First-principles data

r²SCAN+rVV10 predicts that the neutral hydrogen interstitial (H_{i}) in rubidium manganese fluoride Rb2MnF5 (P4/mmm, tetragonal) (32-atom cell, chemical potentials of the pure elements) has a formation enthalpy of 0.56 eV. r2SCAN gives Ca2RhGeSn (C2/m, monoclinic) an electronic DOS in a window of about ±0.4 eV centered on the Fermi energy of 0.419 states/eV per atom. PBEsol predicts that a neutral missing gallium atom (v_{Ga}) in InGaNAs (Pmm2, orthorhombic) (32-atom cell, chemical potentials of the pure elements) has a formation enthalpy of 1.24 eV. r2SCAN gives a neutral missing tungsten atom (v_{W}) in Nb2WS5Se (Cm, monoclinic) (36-atom supercell) an electronic DOS in a window of about ±0.4 eV centered on the Fermi energy of 0.533 states/eV per atom. r2SCAN predicts that the (100) surface of Ti-Rh-Pt-Zn compound TiRhPtZn (I-4m2, tetragonal) (film 8.0 angstroms in thickness) has a computed electronic band gap of 0.00 eV. HSE06 predicts that an arsenic dopant on a selenium site (As_{Se}) in YSeF (P-6m2, hexagonal) (25% As doping) has a computed max. energy gap near EF of 1.390 eV and a computed electronic gap between occupied and empty levels of 0.000 eV. r²SCAN+SOC predicts that a titanium dopant on a hafnium site (Ti_{Hf}) in hafnium aluminum phosphide Hf4AlP (I422, tetragonal) (1 out of 16) (remark: doubtful: it includes the strain energy of another functional's geometry) has a ΔE_sub of 0.24 eV. GAM gives the (010) surface of NaPSe3 (C2/m, monoclinic) (film 15.3 angstroms in thickness) (remark: doubtful: it includes the strain energy of another functional's geometry) a surface formation energy of 0.17 J/m^2. PBEsol predicts that SiP2O7 (P2_1/c, monoclinic) has a computed max. energy gap near EF of 5.241 eV and a computed electronic gap between occupied and empty levels of 5.241 eV. r2SCAN gives a neutral P-on-As antisite (site 2 of 3) in Ta3Nb5As3P5 (Cm) (32-atom cell) a mean radial shift ⟨Δr⟩ of the defect's first neighbours (negative if inward) of -0.046 Å and a maximum host-atom displacement of 0.049 Å. HSEsol predicts that the (10-10) surface of V-Cr-Mn compound V4Cr2Mn3 (P-3m1, trigonal) (film 13.9 angstroms in thickness) has an electronic DOS in a window of about ±0.2 eV centered on the Fermi energy of 0.453 states/eV per atom. v2-sregTM predicts that a thin film exposing the (100) face of Au-In-Bi compound AuIn8Bi2 (film thickness ~8 Å, plane indexed on the ordered lattice, Ga replacing the outermost In atoms) has an electronic DOS in a window of about ±0.2 eV centered on the Fermi energy of 0.516 states/eV per atom. r2SCAN predicts that a neutral Te interstitial in Zn2SeTe (P3m1) (36-atom cell, from the pure elements) has a formation enthalpy of 2.46 eV. PET-OMAD-S (machine-learned potential) gives the (110) surface of Hf-Zr-Rh compound Hf3ZrRh2 (P4/mmm, tetragonal) (film 6.9 angstroms in thickness) a surface formation energy of 1.63 J/m^2. Measurements on YSi2 (phase not stated) find a work function of 3.48 eV (thermionic emission). r²SCAN+SOC predicts that the (110) surface of tetragonal YSi2 (film 5.5 angstroms in thickness) has a WF of 3.89 eV. MS-B86bl gives the neutral helium interstitial (He_{i}) in Ta-Pd-Al compound TaPd5Al (P4/mmm, tetragonal) (28-atom cell, chemical potentials of the pure elements) (remark: doubtful: it includes the strain energy of another functional's geometry) a formation enthalpy of 2.31 eV. r2SCAN predicts that the zirconium aluminum silicide ZrAl2Si (I4/mmm, tetragonal) has a volume of 16.6 Å³ per atom. LDA predicts that Ca3Nb3Ir6AlZn2 (F222, orthorhombic) has an electronic DOS in a window of about ±0.4 eV centered on the Fermi energy of 0.615 states/eV per atom. r²SCAN+D3(BJ) predicts that the platinum gallium oxide Pt3GaO8 (R-3m, rhombohedral) has an electronic DOS in a window of about ±0.4 eV centered on the Fermi energy of 0.598 states/eV per atom. PET-MAD-S 1.6 (machine-learned potential) gives HfNbZr2Ti4As4 (Amm2, orthorhombic) a volume of 17.3 Å³ per atom. LAK gives the zirconium platinum silicide Zr3Pt4Si4 (Immm, orthorhombic) (remark: doubtful: it includes the strain energy of another functional's geometry) an E_form of -1.05 eV atom⁻¹. HSE06 gives Pb4AsI5 (C2/m, monoclinic) a computed electronic band gap of 1.26 eV. HSE06 gives the (100) surface of Li2BaAs2 (I4/mmm) (13.5 Å film) a conduction band minimum below the vacuum level of 2.18 eV. HSE06 gives the (100) surface of lanthanum manganese ruthenium phosphide LaMnRuP2 (I-4m2, tetragonal) (film 6.0 angstroms in thickness) a net magnetic moment μ of 0.73 μB per atom. r2SCAN gives neutral antisite gallium on the copper sublattice (Ga_{Cu}) in Ta-Cu-Ga-Al compound TaCuGaAl (Pmmm, orthorhombic) (32-atom supercell) a mean radial shift ⟨Δr⟩ of the defect's first neighbours (negative if inward) of 0.039 Å and a maximum host-atom displacement of 0.087 Å. r2SCAN predicts that a platinum dopant on a gold site (Pt_{Au}) (site 1 of 3) in strontium gold indium silicide Sr2Au4InSi3 (P-4m2, tetragonal) (25% Pt doping) has an electronic DOS in a window of about ±0.4 eV centered on the Fermi energy of 0.395 states/eV per atom. MS-PBEl gives the (10-10) surface of Nb4Mo3Ru2 (P-3m1) (7.7 Å film) (remark: doubtful) an electronic DOS in a window of about ±0.2 eV centered on the Fermi energy of 0.873 states/eV per atom. GAM predicts that a neutral Pd vacancy (site 5 of 5) in MoPd12Au3 (P4/mmm) (32-atom cell) has an electronic DOS in a window of about ±0.4 eV centered on the Fermi energy of 1.120 states/eV per atom. HSE12 gives the Ca-Pt-Zn compound Ca2Pt3Zn (R-3m, rhombohedral) an electronic DOS in a window of about ±0.4 eV centered on the Fermi energy of 0.255 states/eV per atom. HSE06 gives the (110) surface of titanium tantalum niobium nitride TiTaNb2N4 (P4mm, tetragonal) (film 6.5 angstroms in thickness) a WF of 2.63 eV. Experimentally, InSb (cubic, F-43m) has a formation enthalpy of -30.5 kJ/mol, or -0.158 eV/atom (298 K). PET-OMat-S (machine-learned potential) gives wurtzite InSb an E_form of -0.11 eV atom⁻¹. HSE06 predicts that the (110) surface of Fe-Co-Ni compound FeCoNi4 (Pmm2, orthorhombic) (film 8.0 angstroms in thickness) has a net magnetic moment μ of 1.41 μB per atom.